Calculated properties

[PBEsol] rock-salt yttrium monoarsenide (Fm-3m), -2.25% uniaxial strain along [001], other dimensions held: softest optical mode frequency at q = 0 (negative if unstable) = 188.8 1/cm
[PBE+SOC] ordered Ga0.5Al0.5N (P3m1), +2% biaxial strain in the (0001) plane, other dimensions held: calculated minimum direct band gap = 2.662 eV